Relaxed structures from a DFT study of PH3 adsorbed on a free monolayer of MoSe2

They can include metastable forms and reference structures, such as a clean host or a free molecule. Learned potentials proposed many of the starting structures, and made any amorphous part.

A slab (H3Mo16PSe32), relaxed in r2SCAN+rVV10 with the first atom held:
52
Lattice="13.2216 0 0 -6.6108 11.4502 0 0 0 20" pbc="T T F"
Se 1.653 0.954 5
Se 4.958 0.954 4.999
Se 8.265 0.955 5
Se 11.569 0.955 5
Se 0.001 3.816 5
Se 3.306 3.817 5.001
Se 6.611 3.817 4.999
Se 9.917 3.815 5
Se -1.652 6.679 5
Se 1.653 6.679 5
Se 4.958 6.679 5
Se 8.264 6.679 5
Se -3.305 9.541 5
Se 0 9.541 4.999
Se 3.307 9.541 4.999
Se 6.612 9.542 5
Mo 0 1.908 6.656
Mo 3.306 1.908 6.657
Mo 6.61 1.909 6.654
Mo 9.918 1.908 6.66
Mo -1.652 4.771 6.656
Mo 1.653 4.771 6.657
Mo 4.959 4.771 6.657
Mo 8.264 4.77 6.656
Mo -3.305 7.633 6.657
Mo 0 7.633 6.656
Mo 3.306 7.633 6.657
Mo 6.611 7.633 6.657
Mo -4.957 10.496 6.657
Mo -1.652 10.496 6.656
Mo 1.653 10.494 6.654
Mo 4.958 10.497 6.656
Se 1.653 0.954 8.313
Se 4.959 0.954 8.313
Se 8.261 0.951 8.307
Se 11.571 0.953 8.315
Se 0 3.816 8.314
Se 3.306 3.816 8.313
Se 6.612 3.816 8.313
Se 9.917 3.818 8.314
Se -1.652 6.679 8.313
Se 1.653 6.679 8.313
Se 4.959 6.679 8.313
Se 8.264 6.678 8.313
Se -3.305 9.542 8.313
Se 0.001 9.541 8.312
Se 3.306 9.543 8.313
Se 6.611 9.542 8.313
H 8.129 2.413 11.448
P 9.372 1.743 11.593
H 8.757 0.473 11.745
H 9.426 1.975 12.994

A slab (H3Mo16PSe32), relaxed in r2SCAN+rVV10 with the first atom held:
52
Lattice="13.2216 0 0 -6.6108 11.4502 0 0 0 20" pbc="T T F"
Se 1.653 0.954 5
Se 4.958 0.953 4.999
Se 8.264 0.953 4.999
Se 11.569 0.953 5
Se 0.001 3.816 5
Se 3.307 3.817 5
Se 6.61 3.816 5
Se 9.918 3.816 4.999
Se -1.652 6.679 5
Se 1.653 6.679 5
Se 4.958 6.677 5.001
Se 8.264 6.679 4.999
Se -3.305 9.541 5.001
Se 0 9.541 5.001
Se 3.306 9.541 5
Se 6.611 9.541 5
Mo 0 1.908 6.657
Mo 3.306 1.909 6.656
Mo 6.611 1.906 6.655
Mo 9.916 1.908 6.656
Mo -1.652 4.77 6.656
Mo 1.654 4.77 6.656
Mo 4.957 4.77 6.66
Mo 8.266 4.771 6.654
Mo -3.305 7.633 6.657
Mo 0.001 7.633 6.657
Mo 3.306 7.633 6.657
Mo 6.611 7.632 6.656
Mo -4.958 10.495 6.657
Mo -1.652 10.495 6.657
Mo 1.653 10.495 6.657
Mo 4.958 10.495 6.657
Se 1.654 0.954 8.313
Se 4.958 0.954 8.313
Se 8.264 0.953 8.313
Se 11.569 0.954 8.313
Se 0.001 3.816 8.313
Se 3.304 3.815 8.315
Se 6.614 3.814 8.308
Se 9.916 3.816 8.312
Se -1.652 6.678 8.313
Se 1.653 6.678 8.313
Se 4.958 6.68 8.314
Se 8.264 6.678 8.313
Se -3.305 9.541 8.313
Se 0 9.541 8.313
Se 3.306 9.541 8.313
Se 6.611 9.541 8.313
H 6.677 5.392 11.396
P 5.539 4.579 11.638
H 6.32 3.409 11.825
H 5.513 4.885 13.025

A slab (H3Mo16PSe32), relaxed in r2SCAN+rVV10 with the first atom held:
52
Lattice="13.2216 0 0 -6.6108 11.4502 0 0 0 20" pbc="T T F"
Se 1.653 0.954 5
Se 4.958 0.953 5.001
Se 8.264 0.952 5
Se 11.569 0.953 5
Se 0.001 3.815 4.999
Se 3.305 3.815 4.999
Se 6.612 3.814 4.998
Se 9.917 3.814 4.999
Se -1.651 6.678 4.999
Se 1.653 6.677 5.001
Se 4.958 6.678 4.998
Se 8.264 6.677 4.998
Se -3.303 9.54 4.997
Se 0.001 9.54 5
Se 3.306 9.54 5
Se 6.61 9.54 4.997
Mo -0.001 1.909 6.656
Mo 3.307 1.908 6.657
Mo 6.611 1.907 6.657
Mo 9.917 1.907 6.657
Mo -1.652 4.769 6.654
Mo 1.653 4.768 6.658
Mo 4.959 4.769 6.653
Mo 8.264 4.769 6.655
Mo -3.304 7.632 6.655
Mo 0 7.632 6.657
Mo 3.306 7.631 6.656
Mo 6.611 7.632 6.654
Mo -4.957 10.492 6.652
Mo -1.653 10.494 6.656
Mo 1.653 10.495 6.657
Mo 4.959 10.495 6.656
Se 1.652 0.949 8.306
Se 4.958 0.953 8.314
Se 8.264 0.953 8.313
Se 11.57 0.953 8.314
Se -0.001 3.816 8.314
Se 3.309 3.817 8.312
Se 6.611 3.816 8.312
Se 9.917 3.816 8.312
Se -1.653 6.677 8.312
Se 1.653 6.677 8.314
Se 4.959 6.677 8.311
Se 8.264 6.678 8.311
Se -3.306 9.54 8.312
Se 0 9.54 8.313
Se 3.307 9.54 8.313
Se 6.612 9.54 8.311
H 3.146 1.589 11.301
P 1.906 2.191 11.64
H 1.248 0.94 11.773
H 2.225 2.263 13.023
